First-principles data

Compound  Case  Functional  Remark  ¹⁷O quadrupolar coupling constant C_Q [MHz]
InGaZnO4 in the amorphous state  O atom (bonded to 1 In and 2 Ga; 3.22 Å from the defect) at interstitial H (charge +1; as a hydroxyl; nearest metals In at 2.5 Å, In at 2.7 Å, Ga at 2.7 Å, Ga at 2.9 Å and In at 3.1 Å)  HSE06 on r2SCAN geometries  such values missed their lab check; a learned potential made the glass  5.80